DFT results

Q: What does HSE06 give for a Ti_Sr[0] center (site 1 of 2) in SnTi₂Sr₃O₉ (No. 164) (supercell size: 30 atoms)?
A: The cell spin magnetic moment is 2 Bohr magnetons and the max. atomic spin moment ms is 1.448 Bohr magnetons.

Q: What does PBEsol give for a V_Ge[0] center in Sr₃Li₄Ge₂N₆ (No. 12) (supercell size: 45 atoms) (remark: doubtful: the moment doesn't fit the electron count, so bands are partly filled on this k-mesh)?
A: The cell spin magnetic moment is 3.818 Bohr magnetons and the max. atomic spin moment ms is 0.773 Bohr magnetons.

Task: estimate the PBEsol result for an As_O center (site 6 of 7) in Zn₂SeMoO₇ (No. 4) (sublattice concentration 1/28).
Answer: cell spin magnetic moment 1 Bohr magnetons and max. atomic spin moment ms 0.347 Bohr magnetons

Task: estimate the r²SCAN+rVV10 result for a neutral Zn vacancy (site 6 of 7) in MgZn7O8 (Cm) (32-atom cell).
Answer: cell spin magnetic moment 1.939 Bohr magnetons and max. atomic spin moment ms 0.406 Bohr magnetons

Task: estimate the HSE06 result for a Rh_V center in VSe (vanadium monoselenide) (No. 194) (sublattice concentration 1/18) (remark: not the ground state).
Answer: cell spin magnetic moment 52 Bohr magnetons and max. atomic spin moment ms 2.651 Bohr magnetons

Task: estimate the LDA result for a V_Al[0] center in AlGaBeSe₄ (No. 82) (supercell size: 56 atoms).
Answer: cell spin magnetic moment 2.976 Bohr magnetons and max. atomic spin moment ms 0.234 Bohr magnetons

Task: estimate the HSE06 result for a Cu_Cd center in SnCdGe₂O₇ (No. 74) (sublattice concentration 1/4).
Answer: cell spin magnetic moment 1 Bohr magnetons and max. atomic spin moment ms 0.793 Bohr magnetons

Task: estimate the r²SCAN+D4 result for a V_In[0] center (site 2 of 6) in Al₂In₆P₅As₃ (No. 1) (supercell size: 32 atoms) (remark: doubtful: the moment doesn't fit the electron count, so bands are partly filled on this k-mesh).
Answer: cell spin magnetic moment 1.582 Bohr magnetons and max. atomic spin moment ms 0.382 Bohr magnetons

Q: What does TPSS give for Mg substituting for Si in alpha-quartz SiO2 (P3221) (1 in 9)?
A: The cell spin magnetic moment is 2 Bohr magnetons and the max. atomic spin moment ms is 0.389 Bohr magnetons.

Q: What does r²SCAN+rVV10 give for Fe₃Li₃Cs₃AsS₅ (No. 1) (intermediate pair)?
A: The cell spin magnetic moment is 22 Bohr magnetons and the max. atomic spin moment ms is 3.386 Bohr magnetons.

Q: What does LDA give for a P_C center in NaCN₄H₃O (No. 51) (sublattice concentration 1/4)?
A: The cell spin magnetic moment is 1 Bohr magnetons and the max. atomic spin moment ms is 0.243 Bohr magnetons.

Q: What does WC give for N substituting for O (site 4 of 4) in MgO8Cl2 (P21/c) (1 in 32)?
A: The cell spin magnetic moment is 1 Bohr magnetons and the max. atomic spin moment ms is 0.657 Bohr magnetons.

Q: What does r2SCAN give for a neutral Zn vacancy (site 5 of 6) in MgZn6O7 (R3m) (42-atom cell)?
A: The cell spin magnetic moment is 2 Bohr magnetons and the max. atomic spin moment ms is 0.370 Bohr magnetons.

Task: estimate the r2SCAN result for a Si_Li center (site 3 of 3) in TaLi₇O₆ (No. 146) (x_Si = 3.57%).
Answer: cell spin magnetic moment 1 Bohr magnetons

Task: estimate the MGGAC result for a Mo_Ta center in Ta₂O₅ (tantalum pentoxide) (No. 65) (x_Mo = 8.33%).
Answer: cell spin magnetic moment 0.999 Bohr magnetons and max. atomic spin moment ms 0.873 Bohr magnetons

Task: estimate the PBEsol result for a Sr_Rb center (site 3 of 3) in Zn₂KRb₃Ge₂ (No. 6) (sublattice concentration 1/12) (remark: doubtful).
Answer: cell spin magnetic moment 0.262 Bohr magnetons and max. atomic spin moment ms 0.015 Bohr magnetons

Task: estimate the r2SCAN result for a V_Hf[0] center (site 1 of 4) in a sheet of TiHf₄SSe₉ (supercell size: 30 atoms) (remark: doubtful: the moment doesn't fit the electron count, so bands are partly filled on this k-mesh).
Answer: cell spin magnetic moment 0.667 Bohr magnetons and max. atomic spin moment ms 0.457 Bohr magnetons

Q: What does r²SCAN+rVV10 give for a V_O[0] center (site 2 of 3) in Fe₂K₂Rb₄O₅ (No. 8) (supercell size: 26 atoms)?
A: The cell spin magnetic moment is 2 Bohr magnetons and the max. atomic spin moment ms is 3.247 Bohr magnetons.

Task: estimate the optB88-vdW result for a V_Sb[0] center (7-fold site) in MnSb₄Se₇ (No. 12) (supercell size: 36 atoms) (remark: not the ground state).
Answer: cell spin magnetic moment 12 Bohr magnetons and max. atomic spin moment ms 4.066 Bohr magnetons

Task: estimate the PBEsol result for Cd substituting for Na (site 2 of 2) in Na2YInI6 (R3) (1 in 6).
Answer: cell spin magnetic moment 1 Bohr magnetons and max. atomic spin moment ms 0.408 Bohr magnetons

Q: What does PBEsol give for an Al_Fe center in SnFeNb₆ (No. 200) (sublattice concentration 1/4) (remark: doubtful)?
A: The cell spin magnetic moment is 0.985 Bohr magnetons.

Task: estimate the PBEsol result for a neutral N vacancy (4-fold site) in ZrGeSiN4 (I212121) (28-atom cell) (remark: doubtful).
Answer: cell spin magnetic moment 0.477 Bohr magnetons and max. atomic spin moment ms 0.031 Bohr magnetons

Q: What does LAK give for a V_La[0] center in hexagonal LaH₃O₃ (supercell size: 28 atoms)?
A: The cell spin magnetic moment is 3 Bohr magnetons and the max. atomic spin moment ms is 0.352 Bohr magnetons.

Task: estimate the r2SCAN result for Zn substituting for Na in RbNaS (P4/nmm) (1 in 8) (remark: doubtful).
Answer: cell spin magnetic moment 0.111 Bohr magnetons and max. atomic spin moment ms 0.007 Bohr magnetons